At the SCAN+rVV10 level, Be2Sn2P2BiSb (space group P1) (remark: doubtful: it includes the strain energy of another functional's geometry) shows a mixing enthalpy with respect to Cc BeSnPBi and Cc BeSnPSb of 1.416 meV atom⁻¹.
According to SevenNet-l3i5 (machine-learned potential), a neutral Te-site vacancy (v(Te)) (site 5 of 10) in HfVPd3Te10 (space group P1) (30-atom cell, chemical potentials of the pure elements) has a defect formation energy of 0.81 eV.
At the DFT-LDA level, SrTcO3 (space group C2/m) (remark: doubtful) shows a direction-averaged hole mass mh (harmonic mean) of 2.012 mₑ.
At the DFT-LDA level, Sc4Cu3AuGa4 (space group Pm) (remark: doubtful: it includes the strain energy of another functional's geometry) shows an E_f of -0.59 eV atom⁻¹.
According to HSE06 hybrid DFT, FeCoPd4Ni10 (space group C2/m) (remark: doubtful: it includes the strain energy of another functional's geometry) has a mixing enthalpy with respect to Immm CoPd2Ni5 and Immm FePd2Ni5 of 2.246 meV atom⁻¹.
At the DFT-LDA level, Na2FeSe2 (space group Ibam) (remark: not the ground state) shows a largest on-site spin moment of 3.095 Bohr magnetons.
At the r2SCAN-L level, In3Ge (space group I4/mmm) shows an electronic DOS in a window of about ±0.4 eV centered on the Fermi energy of 0.441 states/eV per atom.
According to DFT (PBEsol), the KPrO2(11-20) surface (space group R-3m) (film 3.6 angstroms in thickness) (remark: doubtful: the result may have an error that comes from the set-up or the analysis) has a largest on-site spin moment of 1.676 Bohr magnetons.
According to HSE06 hybrid DFT, the Ti5Zn2Al(100) surface (space group I4/mmm) (film 5.9 angstroms in thickness) has a computed VBM–CBM gap of 0.00 eV.
According to HSE06 hybrid DFT, a neutral Sc-site vacancy (v(Sc)) in ScV3B8 (space group P6/mmm) (48-atom cell, chemical potentials of the pure elements) (remark: doubtful: it includes the strain energy of another functional's geometry) has a defect formation energy of 4.66 eV.
According to DFT (PBEsol), BaBiS2F (space group P4/nmm) has a volume of 24.1 Å^3/atom.
At the r2SCAN meta-GGA level, Mo15SiSb11 (space group Cm) shows a unit-cell parameter a of 14.26 Å, a b-axis lattice constant of 10.25 Å and a c lattice constant of 10.07 Å.
According to r2SCAN meta-GGA, Ga substituting for Si in ZrNi2Si2 (space group I4/mmm) (25% Ga) has a unit-cell parameter a of 3.776 Å, a c lattice constant of 9.718 Å, a doped-site bond distance d_avg, averaged over the 5 nearest neighbours of 2.336 Å and a lattice volume change on a per-atom basis of 2.164 %.
According to PET-OMAD-S (machine-learned potential), Zr2WGe2 (space group P4/mbm) has a minimum optical phonon frequency ω_min at the Γ point (imaginary modes negative) of 90.94 cm-1.
At the DFT (PBEsol) level, the Hg2Zn2S3Se(010) surface (space group Cm) (film 4.0 angstroms in thickness) shows an ionization potential (IP) of 5.90 eV.
At the r2SCAN meta-GGA level, Zn substituting for B (5-fold site) in MgB4 (space group Pnma) (1 in 32) shows a unit-cell parameter a of 5.542 Å, a b-axis lattice constant of 4.476 Å, a c lattice constant of 7.427 Å, a doped-site bond distance d_avg, averaged over the 5 nearest neighbours of 2.026 Å and a lattice volume change on a per-atom basis of 3.666 %.
According to HSE06 hybrid DFT, the Ni4Au3(100) surface (space group I4/mmm) (film 5.5 angstroms in thickness) (remark: doubtful: it includes the strain energy of another functional's geometry) has an E_surf of 0.87 J m⁻².
At the DFT (PBEsol) level, a Ba atom occupying a Ca lattice site (BaCa) in CaAl2S4 (space group I422) (substitution level 1/4) shows a substitutional energy of -0.46 eV.
According to DFT-LDA, a W atom occupying a Nb lattice site (WNb) in NiNbP2 (space group P6_3/mmc) (substitution level 1/8) has an electronic DOS in a window of about ±0.4 eV centered on the Fermi energy of 0.374 states/eV per atom.
At the BEEF-vdW level, a Ni atom occupying a Cu lattice site (NiCu) (next to 4 Cu, 2 Ge and 6 Zn) in Cu6Zn5Ge (space group P2/m) (substitution level 1/12) shows an electronic DOS in a window of about ±0.4 eV centered on the Fermi energy of 0.270 states/eV per atom.
At the DFT (PBEsol) level, Zr2Ni2GeSb (space group I-42d) (remark: without LO-TO splitting) shows a maximum zone-center phonon frequency (no LO-TO splitting) of 257 cm-1.
At the DFT (PBEsol) level, CdHgSSe (space group P3m1) shows a bulk modulus B of 55 GPa.
At the HSE06 hybrid DFT level, the CuNiO2(100) surface (space group C2/m) (film 7.2 angstroms in thickness) (remark: doubtful: this k-mesh is coarse for a metal) shows an electron affinity χ of 3.26 eV.
According to AM05, CaIrGaAl (space group R3m) has an electronic DOS in a window of about ±0.4 eV centered on the Fermi energy of 0.421 states/eV per atom.
At the r2SCAN meta-GGA level, a Sn atom occupying an In lattice site (SnIn) in In3Te4 (space group P-43m) (substitution level 1/12) shows an electronic DOS in a window of about ±0.4 eV centered on the Fermi energy of 0.430 states/eV per atom.
According to r2SCAN+SOC, Ge substituting for In in LaZnIn (space group P63mc) (1 in 8) has an electronic DOS in a window of about ±0.4 eV centered on the Fermi energy of 0.400 states/eV per atom.
According to DFT-LDA, a Mg atom occupying a Zn lattice site (MgZn) in antiperovskite Ni3ZnC (substitution level 1/8) has an electronic DOS in a window of about ±0.4 eV centered on the Fermi energy of 0.633 states/eV per atom.
According to r2SCAN meta-GGA, the TiNbSb(100) surface (space group P4/nmm) (film 8.8 angstroms in thickness) has a computed VBM–CBM gap of 0.00 eV.
According to r2SCAN meta-GGA, the (110) surface of Hf4ZrRh (space group P4/mmm) (4.5 Å film) has an E_surf of 1.64 J m⁻².
At the DFT (PBEsol) level, a neutral S-site vacancy (VS) in Cd4SSeTe2 (space group Pmm2) (32-atom cell, chemical potentials of the pure elements) shows a defect formation energy of 2.56 eV.
At the DFT (PBEsol) level, the (100) surface of AuSn3Sb (space group P21/c) (9.6 Å film) shows an E_surf of 0.35 J m⁻².
At the r2SCAN meta-GGA level, the Mn2FeCo(100) surface (space group I-4m2) (film 5.2 angstroms in thickness) (remark: doubtful) shows a work function of 4.55 eV.